DFT results

Task: estimate the r2SCAN result for amorphous Ti0.62Hf0.21Si0.17O2 (remark: a learned potential made the glass).
Answer: static relative permittivity 19.6